DFT results

## CuNiAs2 (#164)
PET-OMat-S (machine-learned potential) results
single-crystal elastic constant C44: 31.11 GPa
Poisson's ratio νH in the Hill approximation: 0.355
longitudinal wave velocity of the polycrystalline aggregate: 4.628 km s⁻¹
polycrystalline transverse sound velocity: 2.191 km s⁻¹
Debye temperature from elastic constants: 295.1 K